compound, symmetry, case, theory, remark, result
SrV3NSe4, Pmmn, -, DFT-HSE06, -, net magnetization 0.00 μB/atom
SrMnWO6 (strontium manganese tungsten oxide), P312, -, r²SCAN+U, the magnetic order is undecided, largest atom-resolved magnetic moment 2.63 μ_B; volume magnetization μ_0M 0.29 T; energy of the lowest non-ferromagnetic order relative to the ferromagnetic state 0.0 meV per magnetic atom
V12Al3C8, P63/mcm, -, DFT-r2SCAN, -, net magnetization 0.00 μB/atom
CoAu2Mo2Te5 (cobalt gold molybdenum telluride), P2_1/m, -, r²SCAN+rVV10, the magnetic order is undecided, largest atom-resolved magnetic moment 2.04 μ_B; energy of the lowest non-ferromagnetic order relative to the ferromagnetic state -15 meV per magnetic atom
MgV2Se3, P63/mcm, -, r²SCAN+rVV10, -, largest atom-resolved magnetic moment 2.42 μ_B; volume magnetization μ_0M 0.00 T; energy of the lowest non-ferromagnetic order relative to the ferromagnetic state -196 meV per magnetic atom
CoSbF6, P1, -, r²SCAN+U+rVV10, -, cell volume per atom 12.9 Å3/atom
CuZrO3 (copper zirconium oxide), P2_1/c, -, DFT-r2SCAN, -, largest atom-resolved magnetic moment 0.62 μ_B; volume magnetization μ_0M 0.00 T; energy of the lowest non-ferromagnetic order relative to the ferromagnetic state -22 meV per magnetic atom
intermetallic LaCo2, I4_1/amd, -, "a learned potential, on a structure that the potential relaxed and DFT didn't", -, "mean atomic volume of the structure optimised with a machine-learned potential and not with DFT 19.17 Å3/atom; MLIP formation energy (MLIP-relaxed structure, no DFT relaxation) -0.004 eV per atom; ΔE_MLIP vs. competing phases (MLIP-relaxed, not DFT-relaxed) 41 meV atom⁻¹"
LiAlGeSe4, I-4, -, HSEsol, -, calculated direct band gap 3.18 eV; calculated band-gap energy (incl. SOC) 2.69 eV; crystallographic density D_x 4.06 g/cm³; E_compound − E_competing phases 14 meV atom⁻¹
W3As4Se12, P31m, -, optB86b-vdW, -, crystallographic density D_x 6.53 g/cm³; E_compound − E_competing phases 102 meV atom⁻¹
Nb3N (niobium nitride), P2_1/m, -, DFT-r2SCAN, -, bulk modulus K 214 GPa
bixbyite-type Ni2O3, -, -, r²SCAN+U, -, bulk modulus K 187 GPa
intermetallic Y5Ni2, C2/c, "(100) surface, NM calculation", DFT-r2SCAN, -, WF 2.87 eV
Cr2InAs3 (chromium indium arsenide), Pmn2_1, -, r²SCAN+rVV10, -, largest atom-resolved magnetic moment 3.11 μ_B; volume magnetization μ_0M 0.00 T; absolute spin polarisation at the Fermi level 0.00 %; energy of the lowest non-ferromagnetic order relative to the ferromagnetic state -120 meV per magnetic atom
BaZr(BO3)2, R-3, -, DFT-r2SCAN, -, G 41 GPa; elastic modulus 108 GPa
Mn3ZrS5 (manganese zirconium sulfide), C2/m, -, r²SCAN+rVV10, -, cell volume per atom 17.8 Å3/atom